Simulation summary

GGA-PBEsol run on Si4GeC3 (space group P-43m) finished: enthalpy of mixing ΔH_mix from the F4̄3m end members SiC and SiGe = 388.9 meV/atom